Simulation summary

With B3LYP-D4/C-PCM, we obtain for the third transition state in the aqueous cleavage of the Al-P bond of Al(OH)2(H2O)-PH2 (a cluster model of AlP) by HBr (3 further explicit waters, etchant at 1 mol/L, its parts already together, a path on which the metal first binds the new group; at this point: Al-P breaks) a r(Al–P_leaving) of 3.016 angstrom and an unsigned wavenumber of the imaginary mode of 83 1/cm.